Calculated properties

According to hybrid DFT (HSE06), a normal As-As bond close to the interface between Al2O3 and the As-terminated GaAs(001) surface (1.5 Å into the GaAs from interface 2, the lower As-terminated (001) face of GaAs against Al2O3, total charge 0, reaction: As-As + H2O → As-OH + H-As) (remark: one path at one site in one model; the molecule starts bonded to another atom; may include a change elsewhere in the stack; not checked against measurements) has an energy of the initial state relative to the neutral site alone and H2O in the gas of -1.07 eV.